Calculated properties

MS2 predicts that V2Ti4ZrHfSi8 [Cmmm] (remark: doubtful: it includes the strain energy of another functional's geometry) has an enthalpy of mixing ΔH_mix from the Pmmm end members ZrTi2VSi4 and HfTi2VSi4 of 0.227 meV/atom.